Computed values

Task: estimate the PBE0-D3(BJ)//ωB97X-D3(BJ) result for dissociative electron attachment to gas-phase HI producing I⁻ and H (remark: not checked against measurements).
Answer: minimum energy thermochemically required for the reaction at 0 K -0.03 eV

Task: estimate the LDA on r2SCAN+rVV10 geometries result for a (001)-oriented ferroelectric BaTiO3 film (P4mm) sandwiched between short-circuited cobalt-terminated CoAl(001) electrodes (16 cation planes thick, ending in TiO2 below and BaO above, CsCl-type CoAl strained to fit the film, abrupt single-domain model, at the bottom electrode) (remark: the same calculation in r2SCAN+rVV10 missed its lab check; carriers spilled into the film in r2SCAN+rVV10, so barriers and fields reflect a pinned band edge, not the interface; sensitive to spin; includes any change in the interface's bonding).
Answer: ferroelectric modulation of the electron barrier height (polarisation away from minus towards the electrode) 0.55 eV